Calculated properties

orthorhombic Ti2HfCN2 (No. 44), (0 1 0) slab, thickness t = 4.3 Å / PET-MAD-S 1.6 (machine-learned potential) / specific surface energy 1.77 J/m²
LiF (Fm-3m), (110) surface, 10.1 Å film / LDA (VWN) (remark: doubtful: it includes the strain energy of another functional's geometry) / specific surface energy 0.99 J/m² [expt.: LiF (Fm-3m): surface energy 0.34 J/m² (single crystal)]
tetragonal BaMn2As2 (No. 139), (1 0 1) slab, thickness t = 7.5 Å / PBE (remark: not the ground state) / specific surface energy 0.80 J/m²
orthorhombic AgCuAs2S2 (No. 31), (1 0 0) slab, thickness t = 5.8 Å / PBE+D3 (remark: doubtful: it includes the strain energy of another functional's geometry) / specific surface energy 0.55 J/m²